Calculated properties

a mean-field microkinetic model on optB88-vdW//rev-vdW-DF2 (worse than guessing on published processes) run on thermal ALD growth of RuAl (Ru3(CO)12 → AlH3(N(CH3)3)) on RuAl(110) with mixed Al/Ru termination, doses: 10 Pa for 2 s then 100 Pa for 10 s, with 5 s purges (remark: this model missed its lab check; growth from the precursor alone may be false; the model has no sink for the precursor's carbon, so any that stays limits growth; unlimited, CVD-like growth from an endless supply of gas, off the film's composition, with solid C favoured; the co-reactant alone keeps depositing its own metal) finished: net growth per cycle (GPC) of Al at 200 °C = 1.3e+07 atoms/nm², net growth per cycle (GPC) of Ru at 200 °C = 110 atoms/nm², net growth per cycle (GPC) of Al at 300 °C = 1.2e+07 atoms/nm², net growth per cycle (GPC) of Ru at 300 °C = 30000 atoms/nm², net growth per cycle (GPC) of Al at 400 °C = 1.1e+07 atoms/nm², net growth per cycle (GPC) of Ru at 400 °C = 140000 atoms/nm²